According to r2SCAN+rVV10, a film of titanium nitride (100) (Fm-3m) on cesium zirconium chloride (100) (Fm-3m) (remark: this method failed a lab check: work of separation) has a work of separation per unit area of 0.210 J/m².
At the r2SCAN+rVV10 level, P4/nmm BiOF(001) on Immm LiC(011) shows a work of separation per unit area of 0.701 J/m², a minimum distance across the interface d_min of 1.93 Å and a dipole potential step across the interface of 0.0483 eV.
At the r2SCAN+rVV10 level, a film of rubidium chloride (100) (Fm-3m) on barium zirconate (100) (Pm-3m) shows a work of separation per unit area of 0.686 J/m², a minimum distance across the interface d_min of 2.65 Å and a dipole potential step across the interface of -0.201 eV.
At the r2SCAN+rVV10 level, P63/mmc Cd(0001) on P21/m PbTi3O7(001) (remark: this method failed a lab check: work of separation) shows a work of separation per unit area of 0.568 J/m².
According to r2SCAN+rVV10, a film of antimony selenide (101) (Pnma) on barium dititanate (10-1) (C2) has a work of separation per unit area of 0.792 J/m², a minimum distance across the interface d_min of 2.02 Å and a dipole potential step across the interface of 1.65 eV.
According to r2SCAN+rVV10, a film of hafnium triselenide (001) (P2_1/m) on rubidium trisulfide (100) (Cmc2_1) has a work of separation per unit area of 0.206 J/m², a minimum distance across the interface d_min of 3.27 Å and a dipole potential step across the interface of -0.0704 eV.
According to r2SCAN+rVV10, a film of cadmium selenide (110) (F-43m) on copper gallium oxide (01-12) (R-3m) has a work of separation per unit area of 0.770 J/m², a minimum distance across the interface d_min of 2.44 Å and a dipole potential step across the interface of 0.282 eV.
According to r2SCAN+rVV10, a film of magnesium tungstate (010) (P2/c) on germanium selenide (100) (Pnma) has a work of separation per unit area of 0.364 J/m², a minimum distance across the interface d_min of 2.93 Å and a dipole potential step across the interface of -0.0202 eV.